## amorphous In-Ga oxide (In:Ga = 1:2), O atom (bonded to 3 Ga; 3.18 Å from the defect) at an O vacancy with one H 2.7 Å away (charge -1; as H on metal; the missing O was bonded to 1 In and 2 Ga; the metals nearest to the vacant site are Ga at 0.8 Å, In at 2.3 Å, Ga at 2.8 Å, Ga at 3.2 Å and Ga at 3.5 Å)
DFT-r2SCAN results
remark: not checked against measurements; a learned potential made the glass; metals trap two of the electrons, and in HSE06 such forms are almost never as stable as charge +1; without the cell's charged background, about 0.2 eV higher per unit of positive charge; with the core hole its sign may differ
initial-state O 1s core-level shift (CLS) from the mean O binding energy in the defect-free film: 0.62 eV
ΔEB(O 1s, initial state) with respect to the same site in the defect-free cell: 0.27 eV

## non-crystalline In–Ga–Zn oxide with [In]:[Ga]:[Zn] = 2:3:1, O atom (bonded to 1 In, 2 Ga and 1 Zn; to 2 Ga and 1 Zn without the defect; 3.25 Å from the defect) at an O vacancy (charge +2; the missing O was bonded to 2 In, 1 Ga and 1 Zn; nearest metals In at 2.3 Å, In at 2.6 Å, Zn at 2.7 Å, Ga at 2.7 Å and In at 3.4 Å)
DFT-r2SCAN results
remark: not checked against measurements; a learned potential made the glass; without the cell's charged background, about 0.2 eV higher per unit of positive charge; with the core hole its sign may differ
initial-state O 1s core-level shift (CLS) from the mean O binding energy in the defect-free film: 0.43 eV
ΔEB(O 1s, initial state) with respect to the same site in the defect-free cell: 0.64 eV

## amorphous In-Zn-O with In:Zn = 1:3, O atom (bonded to 1 In and 3 Zn; 3.34 Å from the defect) at an O vacancy with one H 2.1 Å away (charge -1; as H on metal; the missing O was bonded to 2 In and 2 Zn; the metals nearest to the vacant site are Zn at 1.7 Å, In at 2.0 Å, Zn at 2.3 Å, In at 2.6 Å and Zn at 2.6 Å)
DFT-r2SCAN results
remark: not checked against measurements; a learned potential made the glass; it may ionize in a larger cell; metals trap two of the electrons, and in HSE06 such forms are almost never as stable as charge +1; without the cell's charged background, about 0.2 eV higher per unit of positive charge; with the core hole its sign may differ
initial-state O 1s core-level shift (CLS) from the mean O binding energy in the defect-free film: -0.22 eV
ΔEB(O 1s, initial state) with respect to the same site in the defect-free cell: -0.14 eV

## amorphous Ga-Zn-O with Ga:Zn = 1:2, O atom (bonded to 3 Zn; 1.72 Å from the defect) at interstitial H (charge +1; as a hydroxyl; nearest metals Ga at 2.4 Å, Zn at 2.4 Å, Zn at 2.5 Å, Zn at 2.9 Å and Zn at 3.0 Å)
DFT-r2SCAN results
remark: not checked against measurements; a learned potential made the glass; includes a lasting rearrangement of the glass; without the cell's charged background, about 0.2 eV higher per unit of positive charge; with the core hole its sign may differ
initial-state O 1s core-level shift (CLS) from the mean O binding energy in the defect-free film: -0.17 eV
ΔEB(O 1s, initial state) with respect to the same site in the defect-free cell: 0.51 eV

## amorphous InGaZnO4 (cooled at 270 K/ps), O atom (of a hydroxyl; neighbours Zn at 1.97 Å (which has 4 O), Zn at 2.06 Å (4 O), Ga at 2.10 Å (5 O); H at 0.984 Å; 0.98 Å from the defect) at interstitial H (charge +1; as a hydroxyl; nearest metals Zn at 2.3 Å, Zn at 2.5 Å, Ga at 2.7 Å, Ga at 3.0 Å and In at 3.0 Å)
DFT-r2SCAN results
remark: not checked against measurements; a learned potential made the glass; without the cell's charged background, about 0.2 eV higher per unit of positive charge; with the core hole its sign may differ
initial-state O 1s core-level shift (CLS) from the mean O binding energy in the defect-free film: 0.87 eV
ΔEB(O 1s, initial state) with respect to the same site in the defect-free cell: 1.54 eV

## non-crystalline In–Ga–Zn oxide with [In]:[Ga]:[Zn] = 5:1:6, O atom (bonded to 1 In and 3 Zn; 2.90 Å from the defect) at an O vacancy with one H 2.7 Å away (charge -1; as H on metal; the missing O was bonded to 1 In and 3 Zn; the metals nearest to the vacant site are Zn at 1.6 Å, Zn at 1.8 Å, In at 2.0 Å, Zn at 2.2 Å and Zn at 3.1 Å)
DFT-r2SCAN results
remark: not checked against measurements; a learned potential made the glass; it may ionize in a larger cell; metals trap two of the electrons, and in HSE06 such forms are almost never as stable as charge +1; without the cell's charged background, about 0.2 eV higher per unit of positive charge; with the core hole its sign may differ
initial-state O 1s core-level shift (CLS) from the mean O binding energy in the defect-free film: -0.48 eV
ΔEB(O 1s, initial state) with respect to the same site in the defect-free cell: 0.19 eV

## amorphous In-Zn-O with In:Zn = 2:1, O atom (bonded to 2 In and 2 Zn; 2.96 Å from the defect) at an O vacancy with one H 3.3 Å away (charge -1; as H on metal; the missing O was bonded to 3 In and 1 Zn; the metals nearest to the vacant site are In at 1.8 Å, In at 1.9 Å, In at 2.0 Å, In at 3.4 Å and In at 3.5 Å)
DFT-r2SCAN results
remark: not checked against measurements; a learned potential made the glass; metals trap two of the electrons, and in HSE06 such forms are almost never as stable as charge +1; without the cell's charged background, about 0.2 eV higher per unit of positive charge; with the core hole its sign may differ
initial-state O 1s core-level shift (CLS) from the mean O binding energy in the defect-free film: -0.50 eV
ΔEB(O 1s, initial state) with respect to the same site in the defect-free cell: 0.19 eV

## non-crystalline In–Ga–Zn oxide with [In]:[Ga]:[Zn] = 3:2:1, O atom (bonded to 1 In and 2 Ga; 2.89 Å from the defect) at an O vacancy (charge +2; the missing O was bonded to 4 In; nearest metals In at 2.3 Å, In at 2.4 Å, In at 2.6 Å, In at 2.7 Å and Ga at 3.3 Å)
DFT-r2SCAN results
remark: not checked against measurements; a learned potential made the glass; the structure isn't a minimum in HSE06; without the cell's charged background, about 0.2 eV higher per unit of positive charge; with the core hole its sign may differ
initial-state O 1s core-level shift (CLS) from the mean O binding energy in the defect-free film: -0.01 eV
ΔEB(O 1s, initial state) with respect to the same site in the defect-free cell: -0.10 eV

## amorphous In-Ga-Zn oxide (In:Ga:Zn = 1:1:2), O atom (bonded to 1 Ga and 2 Zn; 2.55 Å from the defect) at interstitial H (charge +1; as a hydroxyl; nearest metals In at 2.7 Å, In at 2.8 Å, Zn at 2.9 Å, Zn at 2.9 Å and Ga at 3.1 Å)
DFT-r2SCAN results
remark: not checked against measurements; a learned potential made the glass; without the cell's charged background, about 0.2 eV higher per unit of positive charge; with the core hole its sign may differ
initial-state O 1s core-level shift (CLS) from the mean O binding energy in the defect-free film: 0.17 eV
ΔEB(O 1s, initial state) with respect to the same site in the defect-free cell: 0.10 eV

## non-crystalline In–Ga–Zn oxide with [In]:[Ga]:[Zn] = 2:1:1, O atom (bonded to 1 In, 1 Ga and 1 Zn; 3.14 Å from the defect) at interstitial H (charge -1; as H on metal; nearest metals In at 1.8 Å, In at 2.7 Å, Zn at 2.8 Å, Zn at 2.9 Å and Zn at 3.5 Å)
DFT-r2SCAN results
remark: not checked against measurements; a learned potential made the glass; usually not the lowest form at this charge; without the cell's charged background, about 0.2 eV higher per unit of positive charge; with the core hole its sign may differ
initial-state O 1s core-level shift (CLS) from the mean O binding energy in the defect-free film: -0.17 eV
ΔEB(O 1s, initial state) with respect to the same site in the defect-free cell: -0.03 eV

## amorphous In-Ga-O with In:Ga = 1:5, O atom (bonded to 3 Ga; 2.77 Å from the defect) at an O vacancy (charge 0; the missing O was bonded to 4 Ga; nearest metals Ga at 1.9 Å, Ga at 1.9 Å, Ga at 2.4 Å, Ga at 2.8 Å and Ga at 3.1 Å)
DFT-r2SCAN results
remark: not checked against measurements; a learned potential made the glass; includes a lasting rearrangement of the glass; with the core hole its sign may differ
initial-state O 1s core-level shift (CLS) from the mean O binding energy in the defect-free film: 0.11 eV
ΔEB(O 1s, initial state) with respect to the same site in the defect-free cell: -0.23 eV

## non-crystalline In–Ga–Zn oxide with [In]:[Ga]:[Zn] = 1:3:2, O atom (of a hydroxyl; neighbours In at 2.09 Å (which has 5 O), In at 2.16 Å (6 O); H at 0.986 Å; 0.99 Å from the defect) at interstitial H (charge +1; as a hydroxyl; nearest metals Ga at 2.4 Å, In at 2.5 Å, In at 2.5 Å, Zn at 2.7 Å and Ga at 2.9 Å)
DFT-r2SCAN results
remark: not checked against measurements; a learned potential made the glass; without the cell's charged background, about 0.2 eV higher per unit of positive charge; with the core hole its sign may differ
initial-state O 1s core-level shift (CLS) from the mean O binding energy in the defect-free film: 0.74 eV
ΔEB(O 1s, initial state) with respect to the same site in the defect-free cell: 1.08 eV

## amorphous Ga-Zn-O with Ga:Zn = 1:5, O atom (bonded to 1 Ga and 2 Zn; 3.37 Å from the defect) at an O vacancy (charge 0; the missing O was bonded to 1 Ga and 2 Zn; nearest metals Ga at 1.5 Å, Zn at 1.5 Å, Zn at 1.8 Å, Ga at 3.1 Å and Zn at 3.2 Å)
DFT-r2SCAN results
remark: not checked against measurements; a learned potential made the glass; with the core hole its sign may differ
initial-state O 1s core-level shift (CLS) from the mean O binding energy in the defect-free film: -0.09 eV
ΔEB(O 1s, initial state) with respect to the same site in the defect-free cell: 0.01 eV

## non-crystalline In–Ga–Zn oxide with [In]:[Ga]:[Zn] = 3:1:1, O atom (bonded to 1 In and 2 Ga; 2.56 Å from the defect) at interstitial H (charge -1; as a hydroxyl; nearest metals Ga at 2.4 Å, Zn at 2.5 Å, In at 2.6 Å, In at 2.8 Å and In at 2.9 Å)
DFT-r2SCAN results
remark: not checked against measurements; a learned potential made the glass; it may ionize in a larger cell; metals trap two of the electrons, and in HSE06 such forms are almost never as stable as charge +1; includes a lasting rearrangement of the glass; without the cell's charged background, about 0.2 eV higher per unit of positive charge; with the core hole its sign may differ
initial-state O 1s core-level shift (CLS) from the mean O binding energy in the defect-free film: 0.49 eV
ΔEB(O 1s, initial state) with respect to the same site in the defect-free cell: 0.13 eV

## non-crystalline In–Ga–Zn oxide with [In]:[Ga]:[Zn] = 4:2:3, O atom (bonded to 1 Ga and 3 Zn; 2.64 Å from the defect) at an O vacancy with one H 3.7 Å away (charge -1; as H on metal; the missing O was bonded to 1 In, 1 Ga and 2 Zn; the metals nearest to the vacant site are Zn at 1.6 Å, In at 2.0 Å, In at 2.2 Å, Zn at 2.3 Å and Ga at 3.0 Å)
DFT-r2SCAN results
remark: not checked against measurements; a learned potential made the glass; it may ionize in a larger cell; metals trap two of the electrons, and in HSE06 such forms are almost never as stable as charge +1; without the cell's charged background, about 0.2 eV higher per unit of positive charge; with the core hole its sign may differ
initial-state O 1s core-level shift (CLS) from the mean O binding energy in the defect-free film: 0.36 eV
ΔEB(O 1s, initial state) with respect to the same site in the defect-free cell: -0.12 eV

## amorphous In-Ga-O with In:Ga = 3:1, O atom (bonded to 4 In; 3.87 Å from the defect) at interstitial H (charge -1; as H on metal; nearest metals In at 2.0 Å, In at 2.1 Å, In at 2.1 Å, In at 2.4 Å and In at 4.0 Å)
DFT-r2SCAN results
remark: not checked against measurements; a learned potential made the glass; usually not the lowest form at this charge; without the cell's charged background, about 0.2 eV higher per unit of positive charge; with the core hole its sign may differ
initial-state O 1s core-level shift (CLS) from the mean O binding energy in the defect-free film: 0.34 eV
ΔEB(O 1s, initial state) with respect to the same site in the defect-free cell: -0.02 eV